Task: estimate the r2SCAN+rVV10 result for the reaction O-H* + InMe3 → O-InMe2* + CH4 (first ligand exchange) on α-cristobalite SiO2(101) surface with OSiMe3 and OH densities of 2.4 and 2.4 nm⁻² (in-plane supercell area of 1.63 nm²).
Answer: H-C distance at the transition state (a bond that the reaction forms) 1.46 Å, In-O distance at the transition state (a bond that the reaction forms) 2.31 Å, O-H distance at the transition state (a bond that the reaction breaks) 1.19 Å, In-C distance at the transition state (a bond that the reaction breaks) 2.37 Å and lower bound on the transition state's imaginary frequency 1181 cm-1